formula	symmetry	functional	electronic density of states near the Fermi level (within about 0.2 eV) [states/eV per atom]	max. atomic spin moment ms [μ_B]	largest orbital moment magnitude on any atom [μ_B]
BaYMn4P4	P4/mmm	PBEsol+SOC	0.766	1.302	0.013